Within DD-PBE0, a peroxide O-O bond arising from self-trapping of holes (net charge +2) in the amorphous InGaZnO4 network (on atoms within a few Å of an O site at the top of the valence band, originally bonded to Zn at 1.95 Å, Ga at 1.95 Å, Zn at 2.00 Å, In at 2.17 Å) (remark: a learned potential made the glass; not checked against measurements, and a related check on crystals missed; one site in one model) is found to have a transition level below conduction band (+2/0) of 2.26 eV and a transition level above valence band (+2/0) of 1.03 eV.